| compound | case | method | remark | E<sub>form</sub> from 0.75 perovskite-type SrZrO<sub>3</sub> and 0.25 perovskite-type BaZrO<sub>3</sub> [meV per formula unit] |
|---|---|---|---|---|
| a (111) superlattice of perovskite SrZrO3 and BaZrO3 | 3 and 1 cation planes in turn, stress-free | HSE06 on r2SCAN+rVV10 geometries | not checked against measurements | 44.4 |